Calculated properties

* Te diffusion in fcc Rh (bulk): RPBE (remark: the same calculation in r2SCAN missed its lab check) migration barrier of the Te_Rh–V_Rh complex 1.75 eV